crystal	space group	case	functional	remark	substitution energy E_sub [eV]
Zn2CaSb2	P-3m1	aluminum at the zinc position, substituted fraction x = 1/12	SevenNet-l3i5 (machine-learned potential)	-	0.02
LiSc2Pt	Fm-3m	Ti substituting for Sc, 1 in 16	r2SCAN	-	0.75
hexagonal Rb3Sb	P63/mmc	Sn substituting for Sb, 1 in 6	PET-OMat-S (machine-learned potential)	-	1.43
Si2CGe	P3m1	arsenic at the carbon position, substituted fraction x = 1/9	PBEsol	doubtful	-0.68
Zr2HfCN2	P3m1	vanadium at the hafnium position, substituted fraction x = 1/4	MS2	doubtful: it includes the strain energy of another functional's geometry	2.07
MoWTe4	-	antimony at the molybdenum position in a sheet, substituted fraction x = 1/6	PET-OMat-S (machine-learned potential)	-	2.12
PtSn2S4Se2	-	antimony at the selenium position in a sheet, substituted fraction x = 1/6	RPBE	doubtful: it includes the strain energy of another functional's geometry	1.16
InAlO3	R32	Pb substituting for In, 1 in 8	SevenNet-0 (machine-learned potential)	-	2.37
MgZnO2	P3m1	Sb substituting for Mg (site 1 of 2), 1 in 8	PET-MAD-S 1.6 (machine-learned potential)	-	6.00
Ga3Te2Se	C2/m	iron at the gallium position (next to 1 Ga, 2 Se and 1 Te), substituted fraction x = 1/18	MACE-MPA-0+D3(BJ) (machine-learned potential)	-	1.50
SnSi5C6	P31m	germanium at the silicon position (site 2 of 2), substituted fraction x = 1/15	r2SCAN	-	1.24
tausonite (TiSrO3)	-	nickel at the titanium position, substituted fraction x = 1/8	PBE	doubtful: it includes the strain energy of another functional's geometry	8.16
TaTiSi4	F222	gallium at the silicon position (14-fold site), substituted fraction x = 1/24	SevenNet-l3i5 (machine-learned potential)	-	0.40
TaScO4	C2/c	titanium at the scandium position, substituted fraction x = 1/4	SevenNet-l3i5 (machine-learned potential)	-	2.24
BiCu3S3	P2_12_12_1	selenium at the sulfur position (site 2 of 3), substituted fraction x = 1/12	PBEsol	doubtful: it includes the strain energy of another functional's geometry	0.24
RhAl3	P4/mmm	Ni substituting for Rh, 1 in 8	r2SCAN	doubtful: it includes the strain energy of another functional's geometry	0.81
L21 AlMn2V	-	germanium at the aluminum position, substituted fraction x = 1/8	PET-OMat-S (machine-learned potential)	-	0.09
SiGe	I-4m2	As substituting for Ge (next to 2 Ge and 2 Si), under -0.8% of biaxial strain in the (001) plane, 1 in 15	optB88-vdW	doubtful: it includes the strain energy of another functional's geometry	0.64
AlIn4P5	I-4	germanium at the phosphorus position (next to 4 In), substituted fraction x = 1/15	WC	doubtful: it includes the strain energy of another functional's geometry	1.56
hexagonal close-packed Li	-	magnesium on a lattice site, substituted fraction x = 1/48	LDA	-	-0.15
TaMoN2	P-3m1	Sn substituting for Mo (site 1 of 2), 1 in 8	PET-OMat-S (machine-learned potential)	-	4.44
MoNbS4	P-6m2	tantalum at the niobium position, (0001)-oriented, in-plane biaxial strain of +3%, 1 of 4 sites doped	r²SCAN+D3(BJ)+SOC	-	-0.07
ScBAs2	Cm	Cd substituting for Sc (12-fold site), 1 in 9	MACE-MPA-0 (machine-learned potential)	-	2.71
Al6TaTi	Cmmm	scandium at the titanium position, substituted fraction x = 1/4	PET-MAD-S 1.6 (machine-learned potential)	-	0.39
Ti4C3N	R-3m	sulfur at the nitrogen position, substituted fraction x = 1/4	PBEsol	-	2.16
VBi2AsO8	C2	lead at the bismuth position (site 2 of 2), substituted fraction x = 1/4	PBE	-	1.32
Si2N2O	Cmc2_1	carbon at the nitrogen position, substituted fraction x = 1/12	SevenNet-l3i5+D3(BJ) (machine-learned potential)	-	3.57
SnZrTe	P4/nmm	hafnium at the zirconium position, substituted fraction x = 1/8	AM05	doubtful: it includes the strain energy of another functional's geometry	0.53
MoWS2Se2	P-6m2	antimony at the tungsten position, substituted fraction x = 1/4	PBE+D3(BJ)	-	4.70
GaAs	-	cadmium at the gallium position, substituted fraction x = 1/16	PET-OMat-S (machine-learned potential)	-	0.79
GaInN2	P3m1	boron at the gallium position, substituted fraction x = 1/9	AM05	doubtful: it includes the strain energy of another functional's geometry	1.03
WVS4	P-6m2	Sb substituting for V, 1 in 4	MACE-MPA-0 (machine-learned potential)	doubtful: it includes the strain energy of another functional's geometry	4.20